First-principles data

formula	symmetry	system	functional	phonon-limited resistivity at 300 K [μΩ cm]	lab value
titanium niobium carbide (TiNbC2)	P4/mmm, #123	(1+1) SL	DFT (PBEsol)	16.0	-
rock-salt TiN	-	at p = 3 GPa	r2SCAN meta-GGA	16.0	TiN (rock-salt, Fm-3m) at ambient pressure: resistivity 25 μΩ cm